{"compound": "TiAl3-type TaNi3", "system": "(100) facet, 7.2 Å thin film", "method": "HSE", "remark": "doubtful: it includes the strain energy of another functional's geometry", "surface energy γ [J/m²]": 2.94}